Calculated properties

Compound	Space group	System	Method	Density of states N(E) averaged over approximately E<sub>F</sub> ± 0.4 eV [states/eV per atom]
Hf<sub>3</sub>Zr<sub>4</sub>N<sub>7</sub>	R3, No. 146	-	OFR2	0.333
Zr<sub>6</sub>IrSb<sub>2</sub>	P-62m, No. 189	-	HISS+SOC	0.511
CuMo15N16	P3m1	-	HSE06	0.300
ordered Hf<sub>0.875</sub>Ti<sub>0.125</sub>C	C2/m, No. 12	neutral C vacancy (site 3 of 3), 32-atom cell	LDA	0.179